According to r2SCAN+rVV10 shifted to the HSE06 gap, EuAl2Se4 [#66] has a photon energy at which the direct absorption coefficient reaches 1 μm⁻¹ of 3.21 eV, a calculated absorption threshold measured from the band-gap energy of 0.12 eV, a photon energy at which the direct absorption coefficient reaches 10 μm⁻¹ of 6.19 eV, a direct optical absorption coefficient α at λ = 589 nm of 0.00 per μm and an ideal solar cell efficiency for a 0.5 μm thick absorber with direct absorption only of 2.6 %.
According to r2SCAN+rVV10 shifted to the HSE06 gap, C4H7N3O2S [#13] has a photon energy at which the direct absorption coefficient reaches 1 μm⁻¹ of 4.19 eV, a calculated absorption threshold measured from the band-gap energy of 0.00 eV, a photon energy at which the direct absorption coefficient reaches 10 μm⁻¹ of 4.23 eV, a direct optical absorption coefficient α at λ = 589 nm of 0.00 per μm and an ideal solar cell efficiency for a 0.5 μm thick absorber with direct absorption only of 0.0 %.
According to r2SCAN+rVV10 shifted to the HSE06 gap, KAsP2S6 [#4] has a photon energy at which the direct absorption coefficient reaches 1 μm⁻¹ of 3.23 eV, a calculated absorption threshold measured from the band-gap energy of 0.06 eV, a photon energy at which the direct absorption coefficient reaches 10 μm⁻¹ of 3.63 eV, a direct optical absorption coefficient α at λ = 589 nm of 0.00 per μm and an ideal solar cell efficiency for a 0.5 μm thick absorber with direct absorption only of 2.5 %.
At the r2SCAN+rVV10 shifted to the HSE06 gap level, C4H4N6S4Zn [#19] shows a photon energy at which the direct absorption coefficient reaches 1 μm⁻¹ of 4.18 eV, a calculated absorption threshold measured from the band-gap energy of 0.04 eV, a photon energy at which the direct absorption coefficient reaches 10 μm⁻¹ of 4.43 eV, a direct optical absorption coefficient α at λ = 589 nm of 0.00 per μm and an ideal solar cell efficiency for a 0.5 μm thick absorber with direct absorption only of 0.0 %.
According to r2SCAN shifted to the HSE06 gap, LiAgRhF5 [#15] has a photon energy at which the direct absorption coefficient reaches 1 μm⁻¹ of 3.74 eV, a calculated absorption threshold measured from the band-gap energy of 0.22 eV, a photon energy at which the direct absorption coefficient reaches 10 μm⁻¹ of 4.02 eV, a direct optical absorption coefficient α at λ = 589 nm of 0.00 per μm and an ideal solar cell efficiency for a 0.5 μm thick absorber with direct absorption only of 0.4 %.
According to r2SCAN shifted to the HSE06 gap, K6SrO4 [#186] has a photon energy at which the direct absorption coefficient reaches 1 μm⁻¹ of 3.66 eV, a calculated absorption threshold measured from the band-gap energy of 0.31 eV, a photon energy at which the direct absorption coefficient reaches 10 μm⁻¹ of 4.04 eV, a direct optical absorption coefficient α at λ = 589 nm of 0.00 per μm and an ideal solar cell efficiency for a 0.5 μm thick absorber with direct absorption only of 0.8 %.
According to r2SCAN+rVV10 shifted to the HSE06 gap, Cs3Ca2US6 [C2/m] has a photon energy at which the direct absorption coefficient reaches 1 μm⁻¹ of 3.69 eV, a calculated absorption threshold measured from the band-gap energy of 0.80 eV, a photon energy at which the direct absorption coefficient reaches 10 μm⁻¹ of 3.87 eV, a direct optical absorption coefficient α at λ = 589 nm of 0.00 per μm and an ideal solar cell efficiency for a 0.5 μm thick absorber with direct absorption only of 1.1 %.
At the r2SCAN shifted to the HSE06 gap level, Zn4ZrTiO8 [C2/m] shows a photon energy at which the direct absorption coefficient reaches 1 μm⁻¹ of 4.07 eV, a calculated absorption threshold measured from the band-gap energy of 0.53 eV, a photon energy at which the direct absorption coefficient reaches 10 μm⁻¹ of 4.51 eV, a direct optical absorption coefficient α at λ = 589 nm of 0.00 per μm and an ideal solar cell efficiency for a 0.5 μm thick absorber with direct absorption only of 0.0 %.
According to r2SCAN+U shifted to the HSE06 gap, MgNiTi2O6 [#146] has a photon energy at which the direct absorption coefficient reaches 1 μm⁻¹ of 4.58 eV, a calculated absorption threshold measured from the band-gap energy of 0.01 eV, a photon energy at which the direct absorption coefficient reaches 10 μm⁻¹ of 4.79 eV, a direct optical absorption coefficient α at λ = 589 nm of 0.00 per μm and an ideal solar cell efficiency for a 0.5 μm thick absorber with direct absorption only of 0.0 %.
At the r2SCAN shifted to the HSE06 gap level, Na3BS3 [C2/c] shows a photon energy at which the direct absorption coefficient reaches 1 μm⁻¹ of 4.17 eV, a calculated absorption threshold measured from the band-gap energy of 0.54 eV, a photon energy at which the direct absorption coefficient reaches 10 μm⁻¹ of 4.63 eV, a direct optical absorption coefficient α at λ = 589 nm of 0.00 per μm and an ideal solar cell efficiency for a 0.5 μm thick absorber with direct absorption only of 0.1 %.
At the r2SCAN+U shifted to the HSE06 gap level, K3Cr(OH)6 [#167] shows a photon energy at which the direct absorption coefficient reaches 1 μm⁻¹ of 5.45 eV, a calculated absorption threshold measured from the band-gap energy of 0.81 eV, a photon energy at which the direct absorption coefficient reaches 10 μm⁻¹ of 6.59 eV, a direct optical absorption coefficient α at λ = 589 nm of 0.00 per μm and an ideal solar cell efficiency for a 0.5 μm thick absorber with direct absorption only of 0.0 %.
According to r2SCAN shifted to the HSE06 gap, Sr2AuF6 [#64] has a photon energy at which the direct absorption coefficient reaches 1 μm⁻¹ of 5.92 eV, a calculated absorption threshold measured from the band-gap energy of 2.85 eV, a photon energy at which the direct absorption coefficient reaches 10 μm⁻¹ of 6.12 eV, a direct optical absorption coefficient α at λ = 589 nm of 0.00 per μm and an ideal solar cell efficiency for a 0.5 μm thick absorber with direct absorption only of 0.1 %.
According to r2SCAN+rVV10 shifted to the HSE06 gap, Li2BeI4 [#121] has a photon energy at which the direct absorption coefficient reaches 1 μm⁻¹ of 5.68 eV, a calculated absorption threshold measured from the band-gap energy of 0.37 eV, a photon energy at which the direct absorption coefficient reaches 10 μm⁻¹ of 5.96 eV, a direct optical absorption coefficient α at λ = 589 nm of 0.00 per μm and an ideal solar cell efficiency for a 0.5 μm thick absorber with direct absorption only of 0.0 %.
At the r2SCAN+rVV10 shifted to the HSE06 gap level, Gd(NO3)(OH)2 [P21] shows a photon energy at which the direct absorption coefficient reaches 1 μm⁻¹ of 5.61 eV, a calculated absorption threshold measured from the band-gap energy of 0.04 eV, a photon energy at which the direct absorption coefficient reaches 10 μm⁻¹ of 6.05 eV, a direct optical absorption coefficient α at λ = 589 nm of 0.00 per μm and an ideal solar cell efficiency for a 0.5 μm thick absorber with direct absorption only of 0.0 %.
According to r2SCAN shifted to the HSE06 gap, K2Zn2Mo3O12 [P21/c] has a photon energy at which the direct absorption coefficient reaches 1 μm⁻¹ of 5.08 eV, a calculated absorption threshold measured from the band-gap energy of 0.01 eV, a photon energy at which the direct absorption coefficient reaches 10 μm⁻¹ of 5.35 eV, a direct optical absorption coefficient α at λ = 589 nm of 0.00 per μm and an ideal solar cell efficiency for a 0.5 μm thick absorber with direct absorption only of 0.0 %.
According to r2SCAN shifted to the HSE06 gap, CsBiF6 (cesium hexafluorobismuthate) [#148] has a photon energy at which the direct absorption coefficient reaches 1 μm⁻¹ of 5.68 eV, a calculated absorption threshold measured from the band-gap energy of 0.28 eV, a photon energy at which the direct absorption coefficient reaches 10 μm⁻¹ of 5.86 eV, a direct optical absorption coefficient α at λ = 589 nm of 0.00 per μm and an ideal solar cell efficiency for a 0.5 μm thick absorber with direct absorption only of 0.0 %.